Calculated properties

formula; space group; case; method; remark; result
tantalum niobium molybdenum carbide Ta4NbMo2C7; Cm; W replacing Mo (site 1 of 2), 1 in 6; PBEsol; -; substitution energy 0.13 eV
La2Rh3AuSb4; C222; Ca substituting for La, 1 in 6; r2SCAN; -; "lattice constant a 6.539 Å; lattice constant b 6.553 Å; lattice constant c 10.44 Å; mean distance from the doped site to its 18 nearest neighbours 3.552 Å; change in volume per atom -0.210 %"
Co2Pt2NiAl; P4mm; (110) surface, 5.7 Å film; LDA; doubtful: it includes the strain energy of another functional's geometry; surface energy 2.87 J/m2
CaRu2Ga3; Cmcm; -; PET-OMAD-S (machine-learned potential); -; lowest optical phonon at the zone centre (negative if imaginary) -41.30 cm⁻¹
Ta3Pt4; I4/mmm; (110) surface, 11.9 Å film; HSE06; doubtful: it includes the strain energy of another functional's geometry; surface energy 2.08 J/m2
Zr2TiRh3; Immm; -; PBEsol; -; "density of states within about 0.2 eV of the Fermi level 0.484 states/eV per atom; shear modulus (Hill average) 64.05 GPa; Young's modulus (Hill average) 172.4 GPa; Poisson's ratio (Hill average) 0.346; longitudinal speed of sound in a polycrystal 5.497 km/s; transverse speed of sound in a polycrystal 2.670 km/s"
tantalum telluride TaTe2; R3m; 2D form, 2 layers; rVV10; -; cleavage energy 0.51 J/m2
Fr2AsOF5(100) slab; I4mm; 9.5 Å film; HSE06; -; calculated band gap 5.02 eV
Y-Co-Pt compound Y5Co2Pt; Fmmm; -; r2SCAN; -; density of states within about 0.4 eV of the Fermi level 0.843 states/eV per atom
indium gallium aluminum arsenide In2Ga2Al3As7; Cm; P replacing As (site 3 of 4), 1 in 14; mBEEF; doubtful: it includes the strain energy of another functional's geometry; substitution energy -0.12 eV
Ti-Rh-In compound Ti3Rh2In3; P-62m; neutral antisite Ti on the In sublattice, 24-atom cell, from the pure elements; HSE06; doubtful: it includes the strain energy of another functional's geometry; formation energy 0.97 eV
InAg2BS4; I-4; -; PBEsol; -; "hole mass (harmonic mean over directions) 0.708 m_e; shear modulus (Hill average) 19.87 GPa; Young's modulus (Hill average) 54.99 GPa; elastic constant C11 100.8 GPa; elastic constant C12 68.76 GPa"
Ge7C; Pm; P substituting for Ge (site 3 of 7), 1 in 28; PBEsol; -; substitution energy -0.07 eV
Ba-Cu-Zn compound BaCuZn2; R-3m; -; PBEsol; -; calculated band gap 0.00 eV
Ti-Co-Sn compound TiCo2Sn; P4/mmm; (110)-oriented surface, 8.7 Å film; PBEsol; -; "density of states within about 0.2 eV of the Fermi level 0.813 states/eV per atom; spin polarisation near the Fermi level 4.35 %"
Y-Sc-Pd-Zn compound YSc2Pd4Zn; R-3m; (11-20)-oriented surface, 9.1 Å film; r2SCAN+SOC; -; density of states within about 0.2 eV of the Fermi level 0.594 states/eV per atom
Pb3SSeTe; P21/m; P replacing Se, 1 in 4; optPBE-vdW; -; "calculated widest gap near the Fermi level 0.743 eV; calculated gap between filled and empty levels 0.000 eV"
CrGeO4(110) slab; I41md; 4.4 Å film; BEEF-vdW; doubtful: it includes the strain energy of another functional's geometry; surface energy 0.93 J/m2
magnesium silver indium telluride Mg2AgInTe4; I-42m; Ge replacing In, 1 in 4; r2SCAN; -; "lattice constant a 6.519 Å; lattice constant c 12.73 Å; mean distance from the doped site to its 4 nearest neighbours 2.760 Å; change in volume per atom -0.461 %"
CaScSe2; R-3m; (10-10) surface, 5.7 Å film; PBEsol; -; work function 3.41 eV
Al2In2PAs3; Pmm2; Ge replacing P, 1 in 4; HSE06; -; "calculated widest gap near the Fermi level 1.463 eV; calculated gap between filled and empty levels 0.000 eV"
Sc14HfTi; Amm2; neutral C interstitial, 32-atom cell, from the pure elements; HSE06; doubtful: it includes the strain energy of another functional's geometry; formation energy -1.48 eV
4Hc-TaSe2; -; Ag replacing Ta (site 1 of 2), 1 in 12; HSE12; -; density of states within about 0.4 eV of the Fermi level 0.495 states/eV per atom
Ta-Nb compound Ta10Nb; C2/m; (001)-oriented surface, 7.1 Å film; rev-vdW-DF2; -; density of states within about 0.2 eV of the Fermi level 1.025 states/eV per atom
Al2PSb; Fdd2; -; HSE06; doubtful; electron effective mass 0.32 m_e
Mg-Pd-Cu compound MgPd3Cu2; P-3m1; (10-10)-oriented surface, 14.7 Å film; r2SCAN-L; -; work function 4.54 eV
indium telluride InTe; Fm-3m; W replacing In, 1 in 16; r2SCAN; -; density of states within about 0.4 eV of the Fermi level 0.403 states/eV per atom
Fe7Ga3; C2/m; (100) surface, 12.7 Å film; r2SCAN; -; calculated band gap 0.00 eV
vanadium molybdenum nitride V3Mo5N8; P-3m1; Cl replacing N (next to 3 Mo and 3 V), 1 in 16; MACE-MPA-0 (machine-learned potential); -; substitution energy 2.98 eV
zinc silver titanium oxide Zn6AgTi7O21; R3; far pair; LDA; -; "net spin moment of the cell 2 μB; largest spin moment on one atom 0.638 μB"
TaCa5N4F2; Amm2; neutral N self-interstitial, 36-atom cell, from the pure elements; PBEsol; doubtful: a missing or small moment may come from starting with too little spin, or none; formation energy -2.51 eV
MnFe2Ni2; P4/mmm; -; MEAM (force field); doubtful: it relaxed to a cell whose proportions differ from the given one's by over 8%; volume 11.7 Å³/atom